Calculated properties

Q: What does DFT (r2SCAN) give for the (001) facet of monoclinic silver(II) oxide (5.4 Å thick film)?
A: The work function Φ is 6.12 eV.

Q: What does revPBE give for the (001) facet of eta-Sn4Au (Ccce) (6.7 Å thick film)?
A: The work function Φ is 3.78 eV.